DFT results

| Compound | Case | Method | Remark | Equilibrium defect charge at E$_{F}$ − E$_{V}$ = 0, referenced to the 4H-SiC valence band [e] | Thermodynamically stable charge state with the Fermi level at the 4H-SiC CBM [e] |
|---|---|---|---|---|---|
| interstitial H near the interface between nitrided SiO$_{2}$ and the polar faces of 4H-SiC | 3.5 Å inside amorphous SiO$_{2}$ from interface 1 between nitrided SiO$_{2}$ and the (0001) Si face of 4H-SiC, coordinated by 1 C (q = +1) or 1 Si (q = -1) | HSE06 | one site in one model; shallow levels aren't counted; its depth differs with its charge | 1 | -1 |